First-principles data

PBEsol on HSE06 geometries predicts that the Cl_C-Ti_Si complex in 4H-silicon carbide (P63mc) (4H polytype, charge -1, spin 1, on the quasi-cubic site of C and the quasi-cubic site of Si, about Cs symmetry, nucleus: Si with 3 C at 1.82 to 1.84 Å and 1 Cl at 2.22 Å, 3.8 Å from the atom with the most spin, mean of 2 alike) (remark: the isotropic part lacks core polarization) has an isotropic ²⁹Si hyperfine parameter A_iso of -21.0 MHz and an anisotropic ²⁹Si hyperfine constant b (A∥ = a + 2b) of -2.34 MHz.
DD-PBE0 on HSE06 geometries gives the Zr_Si-Na_i complex in α-quartz silica (charge 0, spin 1/2, about C1 symmetry, nucleus: Si with 4 O at 1.58 to 1.63 Å, 3.32 Å from the atom with the most spin) (remark: this charge is never the stable one; the isotropic part lacks core polarization) an isotropic ²⁹Si hyperfine parameter A_iso of -9.71 MHz and an anisotropic ²⁹Si hyperfine constant b (A∥ = a + 2b) of -0.74 MHz.
r2SCAN on HSE06 geometries predicts that the Hf_Si-P_Si complex in β-silicon nitride (charge 0, spin 1/2, about C1 symmetry, nucleus: Si with 4 N at 1.73 to 1.74 Å, 4.61 Å from the atom with the most spin) (remark: this charge is never the stable one; the isotropic part lacks core polarization) has an isotropic ²⁹Si hyperfine parameter A_iso of -68.6 MHz and an anisotropic ²⁹Si hyperfine constant b (A∥ = a + 2b) of -4.14 MHz.
PBEsol on HSE06 geometries predicts that the Pt_Si-Li_i complex in silicon (charge 0, spin 1/2, about C1 symmetry, nucleus: Si with 4 Si at 2.34 to 2.36 Å, 3.81 Å from the atom with the most spin) (remark: the ground state is unsure; the isotropic part lacks core polarization) has an isotropic ²⁹Si hyperfine parameter A_iso of -21.7 MHz and an anisotropic ²⁹Si hyperfine constant b (A∥ = a + 2b) of -3.41 MHz.